DFT results

BuOH adsorbed on bare Ru(0001), coverage 0.99 per nm², intact / rev-vdW-DF2 / shortest bond from adsorbate O to surface Ru 2.25 Å